formula & case & method & remark & infrared (IR) absorption intensity lost per simulation cell, as for one line of the same height [km/mol] \\
\hline
OH-terminated α-cristobalite SiO$_2$(101) with 4.9 single Si-OH groups per nm² & loss peak (mostly the O-H stretch of weakly hydrogen-bonded OH bonded to Si; the 3rd highest in wavenumber of 3 such) in the infrared difference spectrum (after less before, reacting groups only, field normal to the surface, 20 cm-1 line width) of the step O-MoOCl3* + NH3 → O-MoOCl2(NH2)* + HCl (earlier: MoOCl4 binds at O-H and loses Cl as HCl), cell covering 1.6 square nanometres & r2SCAN+rVV10 & not checked against measurements; the product may have lower forms & 16 \\